Calculated properties

We ran r²SCAN+rVV10 on a periodic anatase TiO2/ZrO2 (100) heterostructure (fully relaxed P2/c cell, repeat of 2 + 2 cation layers) (remark: not checked against measurements) and found that its fractional contribution of oxygen to the valence band edge is 0.98, its normalised weight w_Ti at the conduction band edge is 0.82, its normalised weight w_Zr at the conduction band edge is 0.12 and its normalised weight w_O at the conduction band edge is 0.05.
When a hydroxyl's O at interstitial H (charge +1) in amorphous indium gallium zinc oxide with an atomic ratio of In:Ga:Zn = 1:3:6 is calculated with r²SCAN with a full core hole (remark: such values missed their lab check; a learned potential made the glass; some sites aren't minima in HSE06; some sites include a lasting rearrangement of the glass), the mean O K-edge absorption onset over 31 sites (cross-section threshold 0.25 Mb, 1 eV broadening, calibrated to the measured ZnO peak) is 533.64 eV, the lowest site-resolved O K-edge NEXAFS onset (31 sites, threshold of 0.25 Mb, spectra broadened by 1 eV and calibrated to the experimental peak of ZnO) is 533.03 eV, the O K-edge onset (σ = 0.25 Mb, 1 eV broadening, calibrated to expt. ZnO peak, max. of 31 sites) is 534.21 eV, the 1σ width of the distribution of O K-edge absorption onset energies over 31 sites is 0.35 eV, the average O K-edge NEXAFS onset energy (7 sites each bonded to 1 Ga and 1 Zn, 0.25 Mb cross-section criterion, 1 eV broadening, aligned using the experimental ZnO peak) is 533.60 eV and the average O K-edge NEXAFS onset energy (3 sites each bonded to 1 Ga and 2 Zn, 0.25 Mb cross-section criterion, 1 eV broadening, aligned using the experimental ZnO peak) is 534.00 eV.
We ran ωB97M-V/SMD//B3LYP-D4 with no outer waters and a literature proton hydration energy on the aqueous acid–base equilibrium [Mg(C6H6O7)(H2O)3] ⇌ H⁺ + [Mg(C6H5O7)(H2O)3]⁻ (ligand, in any protonation state: citrate) (remark: this method missed its lab check; the method's mean absolute error on like measurements is 4.1 log units) and found that its acid dissociation constant (pKa) at 25 °C is 3.3 and its Δ_rG° at 25 °C is 19.1 kJ mol⁻¹.
When zinc blende GaN with Zn on 25% of the cation sites and Ge on 25% of the cation sites (stress-free, one quasi-random Ga24Zn12Ge12N48 cell) is calculated with DFT-LDA (remark: not checked against measurements), the energy above the wurtzite phase is -2.3 meV per formula unit.
We ran r²SCAN-D4//ωB97X-D3(BJ) on the gas-phase reaction SiCl(CH3)3 + CH3SH → Si(CH3)3(SCH3) + HCl (remark: the same calculation in ωB97M-V missed its lab check on activation energies) and found that its ΔH‡(298 K) relative to separated reactants on the singlet surface is 128.7 kJ mol⁻¹.
We ran PBEsol ΔSCF on r²SCAN+rVV10 geometries on a surface O atom (bonded to H, O and Hf; accepting an H bond from O; 0.8 Å above the adsorbate-free surface's top heavy atom) beside reacted XeF2 (split into Xe (with no bond to the surface) and 2 × F (on Hf)) on (001)-oriented monoclinic HfO2 after surface hydroxylation (7.6 × 10¹⁴ OH/cm² in bridging sites) (adsorbed at a surface density of 0.95 × 10¹⁴ per cm²) (remark: its lab check passed, but had no case like this; other products may be lower; less sure, as electrons probably drifted into a level that the hole pulls down) and found that its O 1s BE (vs. E_vac of the adsorbate-free surface, one-point calibration to experiment) is 539.72 eV and its oxygen 1s core-electron binding energy shift (ΔCEBE) from the same level in the substrate is 4.31 eV.
We ran DFT (PBEsol) on the S(i) defect in rutile tin(IV) oxide (No. 136) (ground-state configuration along the migration path) (remark: a rival form or path lies close; not checked against measurements) and found that its charge-state +2 relaxation volume, Fermi level pinned to the valence band edge is 16.2 Å3 and its V_rel (q = +2, E_F = CBM) is 33.4 Å3.
We ran dielectric-dependent r²SCAN hybrid on r²SCAN geometries on H on an interstitial site at the Shockley partial with a 90° angle between Burgers vector and dislocation line in C (carbon) (No. 227) (Burgers vector 1/6⟨112⟩, line along ⟨110⟩, glide plane (111), core structure: glide set, with the double-period reconstruction, one defect per 10.1 Å of line) (remark: the same calculation in r2SCAN missed its lab check in Si) and found that its defect–dislocation interaction energy at defect charge q = 0, with attraction counted as positive is 2.97 eV.